Computed values

Compound; Space group; Functional; Result
C8H16LiNO; P-1; r²SCAN+rVV10 shifted to the HSE06 gap; "energy at which direct absorption first reaches 1 per micrometre 4.02 eV; theoretical E_onset − Eg 0.13 eV; energy at which direct absorption first reaches 10 per micrometre 4.19 eV; direct contribution to the absorption coefficient at 589 nm 0.00 per μm; ideal solar cell efficiency η (thickness L = 0.5 μm, direct absorption) 0.0 %"
LaCo2Ge2; I4/mmm; r2SCAN; "La-site Vzz -5.18 ×10²¹ V/m²; EFG asymmetry parameter η at the La site 0.15; abs(CQ) for La 25.8 MHz; highest NQR transition frequency for La 5.52 MHz; Co-site Vzz -3.20 ×10²¹ V/m²; EFG asymmetry parameter η at the Co site 0.67"
Cs2SiCl6; Fm-3m; r²SCAN+rVV10 shifted to the HSE06 gap; "energy at which direct absorption first reaches 10 per micrometre 7.97 eV; direct contribution to the absorption coefficient at 589 nm 0.00 per μm; ideal solar cell efficiency η (thickness L = 0.5 μm, direct absorption) 0.0 %"
BaZnAsF; P4/nmm; r2SCAN; "m*_DOS (electrons) 0.39 m_e; conduction-band effective DOS at 300 K 6.1e+18 cm⁻³; energy distance from the lowest conduction band to the next 1.18 eV; effective hole mass 0.52 m_e; density of states effective mass of holes 2.9 m_e; hole effective density of states (Nv) at 300 K 1.2e+20 cm⁻³"